Computed values

clean (-111)-oriented monoclinic ZrO2 surface, surface Zr atom (bonded to 6 O, and to N of the adsorbate; 1.2 Å below the adsorbate-free surface's top heavy atom) beside reacted trisilylamine (split into SiH3 (on O) and H6NSi2 (on Zr)), θ = 0.75 nm⁻² / PBEsol ΔSCF on r²SCAN+rVV10 geometries (remark: its lab check passed, but had no case like this; its calibration, in a metal, may not carry over; other products may be lower; less sure for a transition metal in a compound) / core-level Zr 3d5/2 binding energy (from the vacuum level of the adsorbate-free surface, calibrated to one measured line) 186.15 eV